Computed values

Task: estimate the CHGNet 0.3.0 (machine-learned potential) result for zinc-blende InAs (F-43m) (+2.4% biaxial strain in the (111) plane, other dimensions held).
Answer: energy relative to the unstrained cell 7.420 meV/atom and mean in-plane stress, positive in tension 1.638 GPa

Q: What does DFT-PBEsol give for SnGe3Si8 (P3m1, #156) (+1.2% equibiaxial strain in (0001))?
A: The lattice constant a is 3.977 Å, the lattice constant c is 19.45 Å, the density is 3.499 g/cm³, the mean distance to the nearest neighbour is 2.407 Å, the shortest distance from Si to its first shell of neighbours is 2.357 Å and the longest distance from Si to its first shell of neighbours is 2.594 Å.

Q: What does DFT-PBE give for TaSiC2 (P3m1, #156) (+0.5% equibiaxial strain in (0001))?
A: The energy relative to the unstrained cell is 0.579 meV/atom and the mean in-plane stress, positive in tension is 1.985 GPa.

Task: estimate the DFT (LDA) result for VOF (vanadium(III) oxyfluoride) (R-3, #148).
Answer: formation energy -2.66 eV/atom

Q: What does PET-MAD-S 1.6+D3(BJ) (machine-learned potential) give for BiAsN2F2 (C2/c, #15)?
A: The volume is 15.2 Å³/atom.

Q: What does vdW-DF-C09 give for Re2S3Te (P3m1, #156)?
A: The volume is 18.7 Å³/atom.

Task: estimate the DFT-PBEsol result for a two-dimensional structure of InTe (indium monotelluride) (cell parameters taken from InSe).
Answer: ionization potential 4.87 eV

Q: What does DFT-PBE give for Zr2PtCu (P4/mmm, #123)?
A: The lowest optical phonon at the zone centre (negative if imaginary) is 72.82 cm⁻¹.

Task: estimate the DFT-PBEsol result for TaWCo6 (P-6m2, #187) (-2.4% equibiaxial strain in (11-20)) (remark: doubtful).
Answer: strain normal to the (11-20) plane 2.162 %

Q: What does DFT-PBE give for TlInPAs (Pmm2, #25)?
A: The volume is 29.1 Å³/atom.

Task: estimate the DFT (r2SCAN) result for Sn2GeSeTe2 (P-3m1) (+1.6% biaxial strain in the (0001) plane, other dimensions held) (remark: doubtful: so small a gap may close between the k-points).
Answer: calculated band gap 0.09 eV

Task: estimate the PBE+D3(BJ) result for a sheet of As2Te3 (+1.2% biaxial strain in its plane).
Answer: ionization potential 4.81 eV

Task: estimate the HSE06@PBE result for Ba2GaTaO6 (P4/mmm, #123) (+2.4% equibiaxial strain in (100)).
Answer: calculated band gap 3.23 eV

Q: What does PET-OMat-S (machine-learned potential) give for TiMo2N3 (P63/mmc)?
A: The formation energy is -0.83 eV/atom.

Q: What does MACE-MPA-0 (machine-learned potential) give for Fe2ZrSi2 (I4/mmm, #139)?
A: The volume is 14.0 Å³/atom.

Q: What does PET-OMat-S (machine-learned potential) give for TiTaRuCo (Pmmm, #47)?
A: The bulk modulus is 207 GPa.